Calculated properties

According to r²SCANh, NaCuSe (P4/nmm) has a magnetic moment of 0.00 μB per atom.
At the r2SCAN level, Y2MnS4 (Fd-3m) shows a formation energy of -2.02 eV per atom.